Calculated properties

According to DFT-PBEsol, the band of the Si-O stretch of O bonded to Hf and Si (one mode per cell) at the reacting site before the step O-H* + (O)2Hf(NEtMe)2* → (O)3Hf(NEtMe)* + HNEtMe (earlier: Hf(NEtMe)4 binds at O-H and loses NEtMe as HNEtMe, then the grafted group loses NEtMe as HNEtMe to another O-H) on amorphous SiO2 slab bearing 4.1 OH per square nanometer of surface (cell area 1.5 nm²) (remark: not checked against measurements; one small patch, and a learned potential made the glass; rough, from few k-points) has a total in-plane IR intensity per cell (both components added) of 1100 km/mol.